{"formula": "CsBaScBr6", "sg": "P21, no. 4", "xc": "HSE06 hybrid DFT", "calculated Eg [eV]": 4.7}
{"formula": "LiVWO6", "sg": "R3, no. 146", "xc": "HSE06 hybrid DFT", "calculated Eg (direct) [eV]": 3.91}
{"formula": "LaPtSi", "sg": "P63/mmc, no. 194", "xc": "r2SCAN meta-GGA", "calculated Eg [eV]": 0.0, "observed": "LaPtSi (tI12, I41md): band gap = 0 eV (a metal, no gap)"}
{"formula": "Ba5Sb2Te5F6", "sg": "P4mm, no. 99", "xc": "rev-vdW-DF2", "ΔEf [eV atom⁻¹]": -2.4}
{"formula": "NaMgSb", "sg": "P4/nmm", "xc": "r2SCAN, of the electrons alone, at long wavelengths", "real part of the refractive index": 2.767, "Δn": 0.285}
{"formula": "CaThB2N2", "sg": "Amm2", "xc": "DFT (PBEsol)", "resistivity of a square wire of width 8 nm at 300 K [μΩ·cm]": 27.1}
{"formula": "LiZnGa", "sg": "P63/mmc, no. 194", "xc": "r2SCAN, for the best-conducting or the mean polarisation", "first plasmon energy Ep (best-conducting or mean polarisation) [eV]": 12.82}
{"formula": "Ag2WO4 (silver(I) tungstate)", "sg": "Cc, no. 9", "xc": "r2SCAN meta-GGA", "mean atomic volume [Å³/atom]": 14}